Simulation summary

DFT-r2SCAN predicts that orthorhombic Sr3C3H2 (Cmcm, no. 63) has a DOS effective mass m_d* of the conduction band of 1.1 m₀, a conduction-band effective DOS at 300 K of 2.8e+19 cm⁻³, a spacing of the two lowest CBs of 0.48 eV, a hole mass of 2.6 m₀, a hole density-of-states effective mass of 4.3 m₀ and an effective density of states at the valence band edge at 300 K of 2.2e+20 cm⁻³. DFT-r2SCAN predicts that monoclinic SnRh4As3 (Pm, no. 6) (remark: metallic, and in good metals electrons carry most of the heat) has a B/G of 2.59, a longitudinal sound velocity of 5.07 km/s, a transverse acoustic velocity of 2.56 km/s, an average sound speed v_avg of 2.87 km/s, a Θ_D of 337 K and a minimal lattice thermal conductivity (k_min) of 0.88 W m⁻¹ K⁻¹. r2SCAN+rVV10 predicts that In2(BF4)F (Cm) has a m_h* along a of 0.071 m₀ and a m_h* (∥ b) of 34 m₀. DFT-r2SCAN predicts that trigonal ScNa2Rb3F9 (P-3m1, no. 164) has a plasma frequency of 0.59 eV, a r.m.s. Fermi speed of 0.82 ×10⁵ m/s, a product of electrical resistivity ρ and carrier mean free path λ of 143 ×10⁻¹⁶ Ω m², a plasma frequency along the direction where it is lowest of 0.02 eV, a largest principal plasma frequency of 0.73 eV and a product of bulk resistivity and mean free path (ρ_0λ) along the optimal axis of 95.1 ×10⁻¹⁶ Ω m².